At the PBEsol level, SnGeSeS3 (P1) shows a SnGeS4–SnGeSe4 mixing energy (I-4 endmembers as reference) of 1.774 meV per atom.